Within r2SCAN+rVV10, trinickel phosphide (001) (#63) (9.9 Å thick film) is found to have a surface energy of 2.44 J/m2.

Within HSEsol, a V_Ga^{0} center (5-fold site) in Ga6Sr (#123) (28-atom simulation cell) is found to have a density of states within about 0.4 eV of the Fermi level of 0.269 states/eV per atom.

Within rSCAN, an O_N center in AlScY2N4 (#82) (O doping level: 6.25%) (remark: doubtful: the moment doesn't fit the electron count, so bands are partly filled on this k-mesh) is found to have a net spin moment of the cell of 0.783 μB and a largest spin moment on one atom of 0.076 μB.

A neutral Ni-on-P antisite (9-fold site) in ScNi6P4 (P-6m2) (33-atom cell, from the pure elements) was studied in HSE06 (remark: doubtful: it includes the strain energy of another functional's geometry), where its defect formation energy equals 1.97 eV.

Within r2SCAN, YCaAsS (#160) is found to have a volume of 24.3 Å³/atom.

Within HSE06, Sr2Ba4O5N (#1) (middle one of the dopant pairs) (remark: doubtful: it includes the strain energy of another functional's geometry) is found to have an interaction energy of the pair (negative for attraction) of 0.157 eV.

A V_Ti^{0} center in Al4TiHf (#216) (48-atom simulation cell) was studied in r2SCAN+SOC, where its density of states within about 0.4 eV of the Fermi level equals 0.375 states/eV per atom.

CdAg2GeSe3Te (010) (#8) (16.8 Å thick film) was studied in r2SCAN+SOC (remark: doubtful: it includes the strain energy of another functional's geometry), where its surface energy equals 0.34 J/m2.